Calculated properties

formula  case  functional  remark  transition level (0/2-) below Ec [eV]
interstitial O in amorphous InGaZnO4 of low density (5.53 g/cm³)  at a site where it rests at charge 0 as a peroxide ion, with O bonded to Zn at 1.98 Å, In at 2.17 Å, and O bonded to Ga at 1.99 Å, Zn at 2.05 Å, In at 2.57 Å  HSE06 (relaxed in HSE06)  a learned potential made the glass; not checked against measurements, and a related check on crystals missed; the RPA puts such levels lower in energy; one site in one model  0.92